Computed values

Si1−xGex (x = 0.53125)/Si1−xGex (x = 0.75), coherently strained to (001)-oriented Si0.25Ge0.75
functional: HSE06 with spin–orbit coupling
ΔEc (Si0.25Ge0.75 relative to Si0.46875Ge0.53125): 0.228 eV
ΔEv (Si0.46875Ge0.53125 relative to Si0.25Ge0.75): -0.140 eV
calculated band gap of Si0.46875Ge0.53125: 0.836 eV
calculated band gap of Si0.25Ge0.75: 0.925 eV

P4/mmm SrNb4O6(001) on P21/m TiS3(001)
functional: r2SCAN+rVV10
remark: this method failed a lab check: work of separation
interface separation energy: 1.32 J/m^2

Pm-3m PdCu3(110) on Pm-3m RuAl(110)
functional: r2SCAN+rVV10
interface separation energy: 3.49 J/m^2
shortest nearest-neighbour distance across the interface: 2.41 Å
ΔΦ (PdCu3 relative to RuAl): -0.39 eV

Nb3Sn on top of Ga2AsP(001)
functional: r2SCAN with HSE06 band edges
remark: this method failed its lab check
n-type Schottky barrier height: 0.78 eV
p-type Schottky barrier height: 1.03 eV

Ga2AsP(100) [P-4m2] [zincblende (110)]/CuInS2(110) [I-42d] stack
functional: r2SCAN+rVV10 with HSE06 band edges
remark: not checked against measurements
ΔEv (Ga2AsP relative to CuInS2): 0.40 eV
ΔEc (Ga2AsP relative to CuInS2): 0.97 eV

P41212 TeO2(100) on I-42m Zr3GeO8(001)
functional: r2SCAN+rVV10
interface separation energy: 0.67 J/m^2
shortest nearest-neighbour distance across the interface: 2.25 Å
interface dipole: -0.62 eV

Ru in place of Ti at the interface of C49-TiSi2(010) on Si0.5Ge0.5(001), 1.62×10¹⁴ per cm²
functional: hybrid DFT (HSE06)
remark: an idealized interface; the same calculation in r2SCAN failed its lab check
electron SBH: 0.51 eV
hole Schottky barrier height: 0.42 eV

ZrTe5(010) [Cmcm] contact on InSe(0001) [R3m]
functional: r2SCAN+rVV10 with HSE06 band edges
remark: this method failed a lab check: a barrier's change between two metals on one substrate
n-type Schottky barrier height: 0.11 eV
p-type Schottky barrier height: 1.01 eV

CdSe(100) [F-43m]/Si(100) [Fd-3m] stack
functional: r2SCAN+rVV10 with HSE06 band edges
ΔEv (CdSe relative to Si): -0.71 eV
ΔEc (CdSe relative to Si): -0.44 eV
experimental value: the interface of Si with CdSe: valence band offset = 1.2 eV (in size, amorphous Si on cleaved CdSe, staggered gaps, photoemission), conduction band offset = 0.57 eV (Si's edge is the higher, amorphous Si on cleaved CdSe, staggered gaps, photoemission)

Cu(001)/spinel-structured MgGa2O4(001)
functional: r2SCAN+rVV10
remark: this method failed a lab check: a work of adhesion's change between two substrates
work of interfacial separation per unit area: 0.92 J/m^2
W_adh (upper limit 2 × metal surface energy): 0.92 J/m^2
equilibrium wetting angle θeq: 123 deg

ThGe(100) [Fm-3m]/K2SnCl6(100) [Fm-3m] stack
functional: r2SCAN+rVV10
shortest nearest-neighbour distance across the interface: 2.90 Å
interface dipole: 0.55 eV

ZnTe(110) [F-43m]/SiGe(110) [F-43m] stack
functional: r2SCAN+rVV10 with HSE06 band edges
ΔEv (ZnTe relative to SiGe): -0.80 eV
ΔEc (ZnTe relative to SiGe): 0.22 eV

Ta3Sn on top of AlN(000-1)
functional: DFT (r2SCAN)
energy per unit interface area: 2.19 J/m^2

Pbam Pb3O4(110) on I4/mcm TlSe(110)
functional: r2SCAN+rVV10 with HSE06 band edges
ΔEv (Pb3O4 relative to TlSe): -1.23 eV
ΔEc (Pb3O4 relative to TlSe): -0.01 eV

LaOS(110) [Cmce]/La2O2Se(0001) [P-3m1] stack
functional: r2SCAN+rVV10
interface separation energy: 0.85 J/m^2
shortest nearest-neighbour distance across the interface: 2.33 Å
interface dipole: -0.56 eV

LaYO3(100) [Pnma]/InP(110) [F-43m] stack
functional: r2SCAN+rVV10
interface separation energy: 1.37 J/m^2
shortest nearest-neighbour distance across the interface: 2.12 Å
interface dipole: -0.85 eV

Co(110) [Fm-3m] contact on Bi12SiO20(110) [I23]
functional: r2SCAN+rVV10 with HSE06 band edges
remark: this method failed a lab check: a barrier's change between two metals on one substrate
p-type Schottky barrier height: 2.03 eV

MoSe2(0001) [P63/mmc]/Bi2Te3(0001) [R-3m] stack
functional: r2SCAN+rVV10
interface separation energy: 0.27 J/m^2
shortest nearest-neighbour distance across the interface: 3.65 Å
interface dipole: 0.05 eV

CuScS2(11-20) [P3m1]/Cu2MgSiS4(110) [Pmn21] stack
functional: r2SCAN+rVV10
interface separation energy: 0.52 J/m^2
shortest nearest-neighbour distance across the interface: 2.29 Å
interface dipole: -0.30 eV

CdSe(11-20) [P63mc]/Ba2ZnBi2(010) [Ibam] stack
functional: r2SCAN+rVV10
interface separation energy: 0.78 J/m^2
shortest nearest-neighbour distance across the interface: 3.00 Å
interface dipole: 2.28 eV

OsO2 on Ge(110)
functional: DFT (r2SCAN)
energy per unit interface area: -1.71 J/m^2

Hf5Si3 on top of 3C-SiC(110)
functional: r2SCAN with HSE06 band edges
remark: this method failed its lab check
n-type Schottky barrier height: 0.79 eV
p-type Schottky barrier height: 1.44 eV

Ni5Ga3 on top of ZnO(10-10)
functional: DFT (r2SCAN)
energy per unit interface area: 1.24 J/m^2

ZrB12 on GaN(000-1)
functional: r2SCAN with HSE06 band edges
remark: this method failed its lab check
n-type Schottky barrier height: -0.05 eV
p-type Schottky barrier height: 3.20 eV

Pm-3m MgPd(110) on R-3m GaGeTe(0001)
functional: r2SCAN+rVV10 with HSE06 band edges
remark: this method failed a lab check: a barrier's change between two metals on one substrate
n-type Schottky barrier height: 0.23 eV
p-type Schottky barrier height: 0.57 eV

BaCO3(101) [Pnma]/Bi4Ge3O12(100) [I-43d] stack
functional: r2SCAN+rVV10
interface separation energy: 0.80 J/m^2
shortest nearest-neighbour distance across the interface: 1.90 Å
interface dipole: -1.45 eV

MnTe(10-10) [P63/mmc]/BaTe2(112) [I4/mcm] stack
functional: r2SCAN+rVV10
interface separation energy: 0.62 J/m^2
shortest nearest-neighbour distance across the interface: 3.01 Å
interface dipole: 1.22 eV

P-1 HfZrO4(001) [baddeleyite (001)] on I-42d CuBS2(101)
functional: r2SCAN+rVV10
interface separation energy: 1.19 J/m^2
shortest nearest-neighbour distance across the interface: 1.31 Å
interface dipole: -0.46 eV

IrGa on top of α-Ga2O3(0001)
functional: DFT (r2SCAN)
energy per unit interface area: 1.04 J/m^2

MnIr(101) [P4/mmm]/BeAl2O4(100) [Pnma] stack
functional: r2SCAN+rVV10
shortest nearest-neighbour distance across the interface: 2.09 Å
interface dipole: 0.78 eV

MnSi on top of Si(111), with Se segregated at the interface
functional: r2SCAN with HSE06 band edges
remark: this method failed its lab check
n-type Schottky barrier height: 0.41 eV
p-type Schottky barrier height: 0.70 eV

CuInTe2(110) [I-42d]/AgAlTe2(110) [I-42d] stack, lattice match 3
functional: r2SCAN+rVV10
remark: this method missed its lab check
ΔEv (CuInTe2 relative to AgAlTe2): 0.55 eV
ΔEc (CuInTe2 relative to AgAlTe2): -0.74 eV